Calculated properties

| Compound | Symmetry | Case | Theory | Remark | Energy relative to the R-3 order [meV/atom] |
|---|---|---|---|---|---|
| GaAlO3 | R3c | - | LDA | doubtful: it includes the strain energy of another functional's geometry | -3.535 |
| InGaO3 | R3c | ordered R3 structure with 100% unlike-atom pairs | SevenNet-l3i5+D3(BJ) (machine-learned potential) | - | 2.037 |